Calculated properties

According to DFT (r2SCAN), the Si–As complex (Si_Ga–As_Ga) in AsGa has a minimum computed energy of the pair at 5.67 Å relative to the pair at its shortest separation (total charge +3) of -0.17 eV.
At the DD-RSH-CAM level, Nb incorporated on the Ti sublattice (Nb_Ti) in tetragonal perovskite BaO3Ti (remark: further charges may be stable; By its imaginary polar vibration the perfect crystal would distort at 0 K, and these numbers are for the undistorted form) shows a ZPL energy for hole capture by the 0 charge state of 3.87 eV, a lattice reorganization energy λ (h⁺ capture, initial q = 0) of 1.03 eV, a mean phonon energy of the q → q + 1 hole-capture transition with q = 0 of 87 meV, a Huang–Rhys factor (lower bound) for hole capture in the 0 charge state of 11.8, a classical hole capture barrier (q = 0) of 1.96 eV and an emission peak energy for radiative hole capture in charge state 0 of 2.84 eV.
At the r2SCAN+U level, the (11-23) surface of BiCr3(BO3)4 (R32) (ending in half a plane of O over half a plane of Cr, B, 2 O (out of 3 O), half a plane of O, O, half a plane of B, Cr, 2 O, 2 O, B (out of BO) and 2 Cr, from the bulk band edges) shows an EA of 3.18 eV.
According to hybrid DFT (HSE06), F on S's site in SrS3 (P-421m) (site 4e at 0.18 0.68 0.47) has an ε(+1/0) − E_v of 0.49 eV, an E_c − ε(+1/0) of 2.10 eV, an ε(0/-1) − E_v of 0.87 eV and an E_c − ε(0/-1) of 1.71 eV.
At the DFT (r2SCAN) level, a (2 1 0)-oriented NNd surface (Fm-3m, no. 225) (outermost layer half a layer of NNd, subsurface NNd, from the bulk band edges) (remark: 4f levels left out) shows an EA of 2.89 eV.
According to r2SCAN with HSE06 band edges, the Ge vacancy (V_Ge) in GeO4Sr2 (Fddd, no. 70) (at the allowed chemical potentials that minimize its formation energy) (remark: further charges may be stable) has a formation energy with the Fermi level at midgap of 4.83 eV.
According to r2SCAN with HSE06 band edges, Cl incorporated on the O sublattice (Cl_O) in tilasite (AsCaFMgO4) (8f position, fractional coordinates 0.18, 0.44, 0.92, synthesis conditions most favouring the defect) has an energy of formation for net charge +1 with the electron chemical potential at the VBM of -1.50 eV, an energy of formation for net charge 0 with the electron chemical potential at the VBM of 2.78 eV and an energy of formation for net charge -1 with the electron chemical potential at the VBM of 6.72 eV.
At the DFT (r2SCAN) level, the vacancy–Sn complex (V_As–Sn_In) in CuAu-type As2GaIn (modeled as an ordered alloy) shows an E_b ((Sn_In–V_As)^+2 formed from Sn_In^+1 + V_As^+1, positive if bound) of -0.03 eV.